Within ωB97M-V//r²SCAN+rVV10, benzotriazole adsorbed on Si0.5Ge0.5(100)-(2×1), with one H on each dimer atom (molecular adsorption, coverage 0.82 nm⁻²) (remark: not checked against measurements; one random arrangement of the alloy) is found to have an adsorption energy (negative if bound) of -0.51 eV.
Within ωB97M-V//r²SCAN+rVV10, PH3 adsorbed on hydroxylated monoclinic ZrO2(-111), with 4.5 bridging OH per nm² (coverage 0.75 per nm², intact) (remark: not checked against measurements) is found to have an adsorption energy (negative if bound) of -0.62 eV.
Within HSE06-D3//r²SCAN+rVV10, iPrOH adsorbed on hydroxylated anatase TiO2(001), with 4.7 terminal OH per nm² (coverage 0.78 per nm², intact) (remark: not checked against measurements; the real surface's reconstruction is left out) is found to have an adsorption energy (negative if bound) of -0.92 eV.
Within r²SCAN+rVV10, thiophene adsorbed on bare β-Mo2N(001) (molecular adsorption, coverage 0.69 nm⁻²) (remark: this method missed its lab check; the surface is metastable, as it has a lower form) is found to have an adsorption energy (negative if bound) of -2.92 eV.
BuOH adsorbed on bare monoclinic WO3(001) (molecular adsorption, coverage 0.92 nm⁻²) was studied in RPBE-D3//r²SCAN+rVV10, where its adsorption energy (negative if bound) equals -1.09 eV.
clean monoclinic HfO2(-111) substrate after NO adsorption (molecular adsorption, coverage 0.76 nm⁻²) was studied in r²SCAN+rVV10 (remark: not checked against measurements), where its adsorption energy (negative if bound) equals -0.58 eV.
adsorbed SO2 on bare Co(0001) (molecular adsorption, coverage 1.19 nm⁻²) was studied in vdW-DF2 (remark: the same calculation in r2SCAN+rVV10 missed its lab check), where its adsorption energy (negative if bound) equals -1.08 eV.
tricarbonyl(1,3-cyclohexadiene)ruthenium adsorbed on amorphous SiO2 with 4.1 OH per nm² (molecular adsorption, coverage 0.69 nm⁻²) was studied in rev-vdW-DF2//r²SCAN+rVV10 (remark: the same calculation in r2SCAN+rVV10 missed its lab check; one small patch, and a learned potential made the glass; the surface is metastable, as it has a lower form), where its adsorption energy (negative if bound) equals -0.80 eV.
AlMe3 adsorbed on bare GaAs(110) (coverage 0.74 per nm², intact) was studied in RPA@PBEsol//r²SCAN+rVV10 (remark: not checked against measurements; counts from the monomer, though the vapour can be largely dimers), where its adsorption energy (negative if bound) equals -0.97 eV.
Ti(NMe2)4 adsorbed on 4H-SiC(0001), with one H on each top Si atom (molecular adsorption, coverage 1.02 nm⁻²) was studied in RPBE-D3//r²SCAN+rVV10 (remark: not checked against measurements), where its adsorption energy (negative if bound) equals -0.59 eV.
Within RPBE-D3//r²SCAN+rVV10, SiCl4 adsorption on the pristine 2×1 diamond(100) surface with symmetric dimers (molecular adsorption, coverage 0.99 nm⁻²) (remark: the same calculation in r2SCAN+rVV10 missed its lab check; at best metastable, as a reacted form is lower in r2SCAN+rVV10) is found to have an adsorption energy (negative if bound) of -0.29 eV.
an adsorbed F atom on the Si-terminated PtSi(011) surface (axes b < a < c) was studied in optB88-vdW//rev-vdW-DF2 (remark: the same calculation in rev-vdW-DF2 missed its lab check), where its adsorption energy E_ads (negative = bound) equals -5.66 eV and its energy of formation from HF(g) and H2(g) equals -1.86 eV.
Within rev-vdW-DF2//r²SCAN+rVV10, HfCl4/β-Si3N4(0001) with 6.0 nm⁻² Si–H and 6.0 nm⁻² NH (molecular adsorption, coverage 0.67 nm⁻²) (remark: not checked against measurements) is found to have an adsorption energy (negative if bound) of -0.57 eV.
adsorbed XeF2 on an unsupported WSe2 monolayer (molecular adsorption, coverage 0.66 nm⁻²) was studied in ωB97M-V//r²SCAN+rVV10 (remark: not checked against measurements), where its adsorption energy (negative if bound) equals -0.30 eV.
Within optB88-vdW//rev-vdW-DF2, I2/t-WSi2(112) (Si-terminated) (remark: the same calculation in rev-vdW-DF2 missed its lab check; some starts fell apart, so it may be short-lived) is found to have an adsorption energy E_ads (negative = bound) of -1.27 eV and an energy of formation from HI(g) and H2(g) of -1.32 eV.
Within r²SCAN+rVV10, atomic F adsorbed on bare Si(111), with adatoms and rest atoms (2×2) (coverage 0.65 per nm²) (remark: this method missed its lab check; the gap nearly closes, so it's sensitive to the cell and method) is found to have an adsorption energy (negative if bound) of -5.58 eV and an adsorption energy relative to ½ F2 of -4.72 eV.
Within r²SCAN+rVV10, acetylacetone (enol) adsorbed on bare NiSi(010), in the setting Pnma, whose b is the shortest axis (molecular adsorption, coverage 0.89 nm⁻²) (remark: not checked against measurements; the thin slab distorts; the surface is metastable, as it has a lower form) is found to have an adsorption energy (negative if bound) of -2.48 eV.
WF6 on the unpassivated, Ti-terminated (111) surface of TiN (molecular adsorption, coverage 1.08 nm⁻²) was studied in r²SCAN+rVV10 (remark: this method missed its lab check; partly dissociated, with a bond stretched by over 18%; the slab's magnetism is unchecked; the slab's magnetism is probably much exaggerated; at best metastable, as a reacted form is lower in r2SCAN+rVV10), where its adsorption energy (negative if bound) equals -3.17 eV.
Within rev-vdW-DF2, MoCp(CO)2(NO) adsorbed on Mo(110) precovered with 9.1 NH per nm² (in-plane cell area 1.75 nm²) (remark: this method missed its lab check on clean surfaces) is found to have an adsorption energy E_ads (negative = bound) of -5.18 eV.
adsorbed Si2H6 on a fluorinated α-Al2O3 (0001) surface carrying 15.3 bridging F atoms per nm² (molecular adsorption, coverage 0.73 nm⁻²) was studied in HSE06-D3//r²SCAN+rVV10 (remark: not checked against measurements), where its adsorption energy (negative if bound) equals -0.34 eV.
adsorbed atomic Br on the Si termination of C54-TiSi2(111) with Si preadsorbed at 17.6 atoms nm⁻² (in-plane cell area 1.36 nm²) was studied in RPBE//rev-vdW-DF2 (remark: the same calculation in rev-vdW-DF2 missed its lab check on clean surfaces; the surface itself rearranges; the layer rearranges into a lower form than its reference; the layer has a lower arrangement that the search missed; the search may have missed a lower arrangement of the layer), where its adsorption energy E_ads (negative = bound) equals -2.91 eV and its change in adsorption energy relative to the clean surface (positive = weaker binding) equals -0.50 eV.
Within rev-vdW-DF2, AlH2(CH3) adsorbed on the Al/Co termination of CoAl(110) (remark: this method missed its lab check) is found to have an adsorption energy E_ads (negative = bound) of -3.70 eV and a reaction energy of formation from solid aluminum, gaseous CH4 and gaseous H2 of -2.11 eV.
Within RPBE-D3//r²SCAN+rVV10, H2O adsorbed on bare bixbyite In2O3(111) (coverage 0.56 per nm², intact) is found to have an adsorption energy (negative if bound) of -0.68 eV.
Within RPBE-D3//r²SCAN+rVV10, NEt3 adsorbed on amorphous Si2N2O with 1.7 NH2, 3.4 OH and 3.4 NH per nm² (molecular adsorption, coverage 0.85 nm⁻²) (remark: not checked against measurements; one small patch, and a learned potential made the glass; the surface is metastable, as it has a lower form) is found to have an adsorption energy (negative if bound) of -0.86 eV.
Within optB88-vdW//rev-vdW-DF2, CH3 adsorbed on Al-terminated θ-CuAl2(001) precovered with 4.1 CH3 per nm² (in-plane cell area 1.46 nm²) (remark: the same calculation in rev-vdW-DF2 missed its lab check on clean surfaces; the surface itself rearranges) is found to have an adsorption energy E_ads (negative = bound) of -2.33 eV and a change in adsorption energy relative to the clean surface (positive = weaker binding) of -0.03 eV.
Within RPBE//rev-vdW-DF2, CH3NH2 on Ru(0001) (remark: the same calculation in rev-vdW-DF2 missed its lab check) is found to have an adsorption energy E_ads (negative = bound) of -0.63 eV and a formation energy referenced to gas-phase CH4, NH3 and H2 of 0.53 eV.
cod adsorbed on Ir(111) (cod: 1,5-cyclooctadiene) was studied in r²SCAN+rVV10//rev-vdW-DF2 (remark: the same calculation in rev-vdW-DF2 missed its lab check), where its adsorption energy E_ads (negative = bound) equals -2.54 eV and its energy of formation from CH4(g) and H2(g) equals 6.67 eV.
SiCl4 adsorbed on GaN(0001) with NH2 on 3/4 of the top Ga atoms and NH3 on the remaining 1/4 (molecular adsorption, coverage 0.95 nm⁻²) was studied in rev-vdW-DF2//r²SCAN+rVV10 (remark: not checked against measurements; the slab has an unscreened polarization field; at best metastable, as a reacted form is lower in r2SCAN+rVV10), where its adsorption energy (negative if bound) equals -0.34 eV.
Within rev-vdW-DF2//r²SCAN+rVV10, benzotriazole adsorbed on bare Ge(100), with buckled dimers (p(2×2)) (molecular adsorption, coverage 0.78 nm⁻²) (remark: the same calculation in r2SCAN+rVV10 missed its lab check) is found to have an adsorption energy (negative if bound) of -1.19 eV.
CH4 adsorbed on Si-terminated Mo3Si(110) was studied in rev-vdW-DF2 (remark: this method missed its lab check), where its adsorption energy E_ads (negative = bound) equals -0.14 eV.
Within rev-vdW-DF2, SiI3N(C(CH3)(NCH3))(CH3) adsorbed on Ru/Si-terminated CsCl-type RuSi(110) (remark: this method missed its lab check; a lower, chelated state may have been missed) is found to have an adsorption energy E_ads (negative = bound) of -1.16 eV and a formation energy, gas references CH4, NH3, SiH4, HI and H2 of 0.66 eV.
Within optB88-vdW//rev-vdW-DF2, Al(CH3CH(CH2)CH3)2(CH3) adsorbed on Al-terminated Al3Ta(110) (remark: the same calculation in rev-vdW-DF2 missed its lab check; a bond is so stretched that an adsorbate may be little more than its pieces) is found to have an adsorption energy E_ads (negative = bound) of -1.52 eV and a reaction energy of formation from solid aluminum, gaseous CH4 and gaseous H2 of 4.16 eV.